| Formula | Space group | Case | Functional | Result |
|---|---|---|---|---|
| trigonal TaNbMo2C2 | P3m1 | - | DFT (PBEsol) | C33 490.5 GPa; C44 131.5 GPa; intraband plasma frequency ωp (isotropic average) 5.215 eV; basal-plane Drude plasma energy ħω_p 5.043 eV; c-axis Drude plasma frequency 5.544 eV; ⟨ρλ⟩ (orientational average) 11.41 10⁻¹⁶ Ω m² |
| rhombohedral MgCdSeTe | R3m | at 2 GPa | PBEsol on HSE06 bands+SOC | electron mobility along the c axis at room temperature 491.5 cm2/V·s; hole mobility μh at room temperature (averaged over directions) 97.50 cm2/V·s; μh (⊥ c, 300 K) 139.8 cm2/V·s; c-axis μp at room temperature 12.80 cm2/V·s |
| cubic Ni2AuGa | Fm-3m | - | MACE-MPA-0 (machine-learned potential) | volume per atom 13 A^3/atom |
| cubic SrSn3Se4 | Pm-3m | - | DFT (PBEsol) | Hill shear modulus 27.04 GPa; VRH-averaged elastic modulus E 69.50 GPa; ω_max(Γ) of the simulation cell 181.3 1/cm; Poisson's ratio (Voigt–Reuss–Hill average) 0.285; polycrystalline longitudinal sound velocity 3.938 km s⁻¹; transverse sound velocity vt of the polycrystalline aggregate 2.159 km s⁻¹ |
| tetragonal BaLaO | P4/nmm | - | r2SCAN+D3(BJ)-ATM | D(E) averaged from about 0.2 eV below to about 0.2 eV above EF 1.191 states/eV per atom |
| delafossite PdCoO2 | - | (0001) biaxial strain, ε = +2.4% | PET-MAD-S 1.6 (machine-learned potential) | volume per atom 11 A^3/atom |
| monoclinic Pb3ZnSeTe3 | Pm | - | r2SCAN+SOC | formation energy from the elements -0.4 eV atom⁻¹ |
| MoNbPd4 | Pmmm | - | DFT (PBEsol) | formation energy from the elements -0.3 eV atom⁻¹ |